{"formula": "CuMgP", "sg": "P4/nmm", "xc": "RPA@r2SCAN", "formation energy [eV per atom]": -0.5}
{"formula": "MgCa2Ba", "sg": "Fm-3m", "xc": "rev-vdW-DF2", "formation energy [eV per atom]": 0.0}
{"formula": "YFrS2", "sg": "P6_3/mmc", "xc": "SCAN+rVV10", "formation energy [eV per atom]": -2.2}
{"formula": "Si3GeSn2", "sg": "P3m1", "xc": "DFT (PBEsol)", "formation energy [eV per atom]": 0.1}
{"formula": "GaIn5P4Sb2", "sg": "C222", "xc": "r2SCAN meta-GGA", "formation energy [eV per atom]": -0.3}
{"formula": "RbNaS", "sg": "P4/nmm", "xc": "r2SCAN meta-GGA", "formation energy [eV per atom]": -1.3}
{"formula": "Al8Ca3Ba", "sg": "P3m1", "xc": "PET-OMat-S (machine-learned potential)", "formation energy [eV per atom]": -0.3}
{"formula": "PtMg2O4", "sg": "Cmmm", "xc": "DFT-LDA", "remark": "doubtful: it includes the strain energy of another functional's geometry", "formation energy [eV per atom]": -2.1}
{"formula": "PdScAs", "sg": "F-43m", "xc": "r2SCAN meta-GGA", "formation energy [eV per atom]": -1.2}
{"formula": "Pt3PdNi4", "sg": "I4/mmm", "xc": "r2SCAN+rVV10", "formation energy [eV per atom]": -0.1}
{"formula": "AlLu3N", "sg": "Pm-3m", "xc": "DFT (PBEsol)", "formation energy [eV per atom]": -1.0}
{"formula": "AgYCaSe3", "sg": "Cmcm", "xc": "HSE06 hybrid DFT", "formation energy [eV per atom]": -1.6}
{"formula": "Pb9Sn2Si", "sg": "P3m1", "xc": "PET-MAD-S 1.6 (machine-learned potential)", "formation energy [eV per atom]": 0.2}
{"formula": "LaNaSSe", "sg": "R3m", "xc": "HSE06 hybrid DFT", "formation energy [eV per atom]": -2.0}
{"formula": "InScY2N4", "sg": "R3m", "xc": "r2SCAN meta-GGA", "formation energy [eV per atom]": -1.5}
{"formula": "InK2CsCl6", "sg": "R3", "xc": "r2SCAN meta-GGA", "formation energy [eV per atom]": -1.9}